{"compound": "cubic Rb2CaNiF6", "space_group": "Fm-3m", "system": "Cu substituting for Ni, sublattice concentration 1/4", "method": "PBEsol", "calculated energy gap between occupied and unoccupied states [eV]": 0.000}